Computed values

## wurtzite Al₀.₆₇Sc₀.₃₃N doped with 16.7% La on the cation sites, (0001) film at +3% biaxial strain, one quasi-random Al24Sc16La8N48 cell, single domain
LDA results
remark: not checked against measurements
piezoelectric stress coefficient e33: 3.01 C m⁻²
piezoelectric stress coefficient e31: -0.62 C m⁻²
piezoelectric stress coefficient e15: -0.31 C m⁻²
e31,f piezoelectric coefficient of a substrate-clamped film: -2.87 C m⁻²

## wurtzite Al₀.₇₅Sc₀.₂₅N with 8.33% Mg and 8.33% Ti on the cation sublattice, stress-free, one quasi-random Al28Sc12Ti4Mg4N48 cell, single domain
LDA results
remark: not checked against measurements
piezoelectric stress coefficient e33: 2.99 C m⁻²
piezoelectric stress coefficient e31: -0.78 C m⁻²
piezoelectric stress coefficient e15: -0.24 C m⁻²
e31,f piezoelectric coefficient of a substrate-clamped film: -3.23 C m⁻²

## Sr-substituted polar orthorhombic ZrO₂ with Sr on 3.12% of cation sites and 1.56% of the O sites vacant to compensate it, (001) film at -3% biaxial strain, one quasi-random Zr31SrO63 cell, single domain, axis 1 the long one and 3 along the polarization as counted from fluorite
LDA results
remark: not checked against measurements; functionals disagree widely
piezoelectric stress coefficient e33: -1.05 C m⁻²

## polar orthorhombic (Pca21) HfO2, (011) film at +2% biaxial strain, single domain, axis 1 the long one and 3 along the polarization as counted from fluorite
r²SCAN+rVV10 results
remark: not checked against measurements
piezoelectric stress coefficient e33: -1.67 C m⁻²
piezoelectric stress coefficient e31: -2.83 C m⁻²
piezoelectric stress coefficient e32: -1.82 C m⁻²
piezoelectric stress coefficient e15: -0.54 C m⁻²
piezoelectric stress coefficient e24: 0.54 C m⁻²

## Bi-substituted polar orthorhombic ZrO₂ with Bi on 12.5% of cation sites and 3.12% of the O sites vacant to compensate it, stress-free, one quasi-random Zr28Bi4O62 cell, single domain, axis 1 the long one and 3 along the polarization as counted from fluorite
PBEsol results
remark: not checked against measurements
piezoelectric stress coefficient e33: -1.79 C m⁻²
piezoelectric stress coefficient e31: -1.81 C m⁻²
piezoelectric stress coefficient e32: -2.08 C m⁻²
piezoelectric stress coefficient e15: -0.51 C m⁻²
piezoelectric stress coefficient e24: 0.73 C m⁻²

## ZrO₂ (polar orthorhombic, Pca2_1) co-doped with Al on 6.25% and Ga on 6.25% of cation sites, with charge-compensating vacancies on 3.12% of the O sublattice, stress-free, one quasi-random Zr28Al2Ga2O62 cell, single domain, axis 1 the long one and 3 along the polarization as counted from fluorite
PBEsol results
remark: not checked against measurements; the polar phase is strongly distorted
piezoelectric stress coefficient e33: -1.26 C m⁻²
piezoelectric stress coefficient e31: -0.50 C m⁻²
piezoelectric stress coefficient e32: -1.43 C m⁻²
piezoelectric stress coefficient e15: -0.09 C m⁻²
piezoelectric stress coefficient e24: 0.92 C m⁻²

## polar orthorhombic (Pca21) ZrO2 with Gd on 6.25% of the cation sites and compensating vacancies on 1.56% of the O sites, stress-free, one quasi-random Zr30Gd2O63 cell, single domain, axis 1 the long one and 3 along the polarization as counted from fluorite
r2SCAN results
remark: not checked against measurements
piezoelectric stress coefficient e33: -1.01 C m⁻²
piezoelectric stress coefficient e31: -1.07 C m⁻²
piezoelectric stress coefficient e32: -1.62 C m⁻²
piezoelectric stress coefficient e15: -0.09 C m⁻²
piezoelectric stress coefficient e24: 0.84 C m⁻²

## polar orthorhombic (Pca21) HfO2 with La on 6.25% of the cation sites, compensating vacancies on 1.56% of the O sites and uncompensated vacancies on 3.12% of the O sites, stress-free, one quasi-random Hf30La2O61 cell, single domain, axis 1 the long one and 3 along the polarization as counted from fluorite
r²SCAN+rVV10 results
remark: not checked against measurements
piezoelectric stress coefficient e33: -1.57 C m⁻²
piezoelectric stress coefficient e31: -1.43 C m⁻²
piezoelectric stress coefficient e32: -1.44 C m⁻²
piezoelectric stress coefficient e15: -0.20 C m⁻²
piezoelectric stress coefficient e24: 0.60 C m⁻²

## Sc-doped, O-deficient Pca2_1 Hf₀.₅Zr₀.₅O₂ with Sc on 6.25% of cation sites and O vacancies on 1.56% (charge-compensating) plus 3.12% (uncompensated) of the O sites, stress-free, one quasi-random Hf15Zr15Sc2O61 cell, single domain, axis 1 the long one and 3 along the polarization as counted from fluorite
HSE06 results
remark: not checked against measurements
piezoelectric stress coefficient e33: -1.41 C m⁻²
piezoelectric stress coefficient e31: -1.57 C m⁻²
piezoelectric stress coefficient e32: -1.37 C m⁻²
piezoelectric stress coefficient e15: -0.26 C m⁻²
piezoelectric stress coefficient e24: 0.54 C m⁻²

## wurtzite ZnO doped with 50% Be on the cation sites, stress-free, one quasi-random Zn24Be24O48 cell, single domain
r²SCAN+rVV10 results
remark: not checked against measurements; functionals disagree widely
piezoelectric stress coefficient e33: 0.70 C m⁻²

## Gd-substituted polar orthorhombic HfO₂ with Gd on 12.5% of cation sites and 3.12% of the O sites vacant to compensate it, stress-free, one quasi-random Hf28Gd4O62 cell, single domain, axis 1 the long one and 3 along the polarization as counted from fluorite
HSE06 results
remark: not checked against measurements
piezoelectric stress coefficient e33: -0.73 C m⁻²
piezoelectric stress coefficient e31: -0.68 C m⁻²
piezoelectric stress coefficient e32: -1.03 C m⁻²
piezoelectric stress coefficient e15: 0.06 C m⁻²
piezoelectric stress coefficient e24: 0.57 C m⁻²

## wurtzite Al₀.₆₇Sc₀.₃₃N doped with Zn on 12.5% of cation sites and charge-compensated by vacancies on 4.17% of the N sites, stress-free, one quasi-random Al26Sc16Zn6N46 cell, single domain
PBEsol results
remark: not checked against measurements
piezoelectric stress coefficient e33: 2.64 C m⁻²
piezoelectric stress coefficient e31: -0.61 C m⁻²
piezoelectric stress coefficient e15: -0.24 C m⁻²
e31,f piezoelectric coefficient of a substrate-clamped film: -2.51 C m⁻²

## wurtzite AlN with B on 8.33% of the cation sites, with the dopants confined to every second basal plane, stress-free, Al44B4N48 cell, single domain
LDA results
remark: not checked against measurements
piezoelectric stress coefficient e33: 1.62 C m⁻²
piezoelectric stress coefficient e31: -0.63 C m⁻²
piezoelectric stress coefficient e15: -0.29 C m⁻²
e31,f piezoelectric coefficient of a substrate-clamped film: -1.13 C m⁻²

## wurtzite GaN with 25% Zn and 25% Si on the cation sublattice, stress-free, one quasi-random Ga24Zn12Si12N48 cell, single domain
r²SCAN+rVV10 results
remark: not checked against measurements
piezoelectric stress coefficient e33: 0.79 C m⁻²
piezoelectric stress coefficient e31: -0.39 C m⁻²
piezoelectric stress coefficient e15: -0.28 C m⁻²
e31,f piezoelectric coefficient of a substrate-clamped film: -0.59 C m⁻²

## wurtzite AlN doped with 16.7% La on the cation sites, (0001) film at +3% biaxial strain, one quasi-random Al40La8N48 cell, single domain
LDA results
remark: not checked against measurements
piezoelectric stress coefficient e33: 1.94 C m⁻²
piezoelectric stress coefficient e31: -0.53 C m⁻²
piezoelectric stress coefficient e15: -0.42 C m⁻²
e31,f piezoelectric coefficient of a substrate-clamped film: -1.33 C m⁻²

## Ce-doped polar orthorhombic ZrO₂ (Pca2₁) with Ce on 18.8% of cation sites, stress-free, one quasi-random Zr26Ce6O64 cell, single domain, axis 1 the long one and 3 along the polarization as counted from fluorite
r²SCAN+rVV10 results
remark: not checked against measurements
piezoelectric stress coefficient e33: -1.64 C m⁻²
piezoelectric stress coefficient e31: -1.01 C m⁻²
piezoelectric stress coefficient e32: -1.67 C m⁻²
piezoelectric stress coefficient e15: -0.11 C m⁻²
piezoelectric stress coefficient e24: 0.76 C m⁻²

## Ti-doped polar orthorhombic Hf₀.₅Zr₀.₅O₂ (Pca2₁) with Ti on 12.5% of cation sites, (001) film at +2% biaxial strain, one quasi-random Hf14Zr14Ti4O64 cell, single domain, axis 1 the long one and 3 along the polarization as counted from fluorite
PBEsol results
remark: not checked against measurements
piezoelectric stress coefficient e33: -2.96 C m⁻²
piezoelectric stress coefficient e31: -5.39 C m⁻²
piezoelectric stress coefficient e32: -3.21 C m⁻²
piezoelectric stress coefficient e15: -0.85 C m⁻²
piezoelectric stress coefficient e24: 0.44 C m⁻²

## polar orthorhombic (Pca21) ZrO2 with Ca on 3.12% of the cation sites and compensating vacancies on 1.56% of the O sites, (111) film at -1% biaxial strain, one quasi-random Zr31CaO63 cell, single domain, axis 1 the long one and 3 along the polarization as counted from fluorite
PBEsol results
remark: not checked against measurements
piezoelectric stress coefficient e33: -1.61 C m⁻²
piezoelectric stress coefficient e31: -1.05 C m⁻²
piezoelectric stress coefficient e32: -1.79 C m⁻²
piezoelectric stress coefficient e15: -0.16 C m⁻²
piezoelectric stress coefficient e24: 0.73 C m⁻²

## Ca-substituted polar orthorhombic Hf₀.₅Zr₀.₅O₂ with Ca on 6.25% of cation sites and 3.12% of the O sites vacant to compensate it, stress-free, one quasi-random Hf15Zr15Ca2O62 cell, single domain, axis 1 the long one and 3 along the polarization as counted from fluorite
HSE06 results
remark: not checked against measurements
piezoelectric stress coefficient e33: -0.95 C m⁻²
piezoelectric stress coefficient e31: -1.25 C m⁻²
piezoelectric stress coefficient e32: -1.45 C m⁻²
piezoelectric stress coefficient e15: -0.23 C m⁻²
piezoelectric stress coefficient e24: 0.51 C m⁻²

## Lu-substituted polar orthorhombic ZrO₂ with Lu on 6.25% of cation sites and 1.56% of the O sites vacant to compensate it, (001) film at +2% biaxial strain, one quasi-random Zr30Lu2O63 cell, single domain, axis 1 the long one and 3 along the polarization as counted from fluorite
PBEsol results
remark: not checked against measurements
piezoelectric stress coefficient e33: -1.93 C m⁻²
piezoelectric stress coefficient e31: -2.49 C m⁻²
piezoelectric stress coefficient e32: -1.89 C m⁻²
piezoelectric stress coefficient e15: -0.49 C m⁻²
piezoelectric stress coefficient e24: 0.58 C m⁻²

## Sc-substituted polar orthorhombic Hf₀.₅Zr₀.₅O₂ with Sc on 6.25% of cation sites and 1.56% of the O sites vacant to compensate it, (001) film at -1% biaxial strain, one quasi-random Hf15Zr15Sc2O63 cell, single domain, axis 1 the long one and 3 along the polarization as counted from fluorite
PBEsol results
remark: not checked against measurements
piezoelectric stress coefficient e33: -0.96 C m⁻²
piezoelectric stress coefficient e31: -0.88 C m⁻²
piezoelectric stress coefficient e32: -1.44 C m⁻²
piezoelectric stress coefficient e15: -0.09 C m⁻²
piezoelectric stress coefficient e24: 0.78 C m⁻²

## wurtzite AlN with 4.17% Zn and 4.17% Ge on the cation sublattice, stress-free, one quasi-random Al44Zn2Ge2N48 cell, single domain
LDA results
remark: not checked against measurements
piezoelectric stress coefficient e33: 1.56 C m⁻²
piezoelectric stress coefficient e31: -0.64 C m⁻²
piezoelectric stress coefficient e15: -0.37 C m⁻²
e31,f piezoelectric coefficient of a substrate-clamped film: -1.11 C m⁻²

## wurtzite GaN doped with 16.7% Gd on the cation sites, (0001) film at 0% biaxial strain, one quasi-random Ga40Gd8N48 cell, single domain
r²SCAN+rVV10 results
remark: not checked against measurements
piezoelectric stress coefficient e33: 1.20 C m⁻²
piezoelectric stress coefficient e31: -0.56 C m⁻²
piezoelectric stress coefficient e15: -0.36 C m⁻²
e31,f piezoelectric coefficient of a substrate-clamped film: -1.03 C m⁻²

## Tm-substituted polar orthorhombic ZrO₂ with Tm on 12.5% of cation sites and 3.12% of the O sites vacant to compensate it, stress-free, one quasi-random Zr28Tm4O62 cell, single domain, axis 1 the long one and 3 along the polarization as counted from fluorite
r²SCAN+rVV10 results
remark: not checked against measurements; functionals disagree widely
piezoelectric stress coefficient e33: -0.48 C m⁻²